First-principles data

interstitial O near the SiO₂/Si₀.₇₅Ge₀.₂₅(001) interface, with the Si₀.₇₅Ge₀.₂₅ strained to Si, 7.0 Å into the Si0.75Ge0.25 from interface 2, bonded to 2 Si at charge 0 by HISS (remark: one site in one model; shallow levels aren't counted) → stable charge across the gap of Si0.75Ge0.25 0.00 e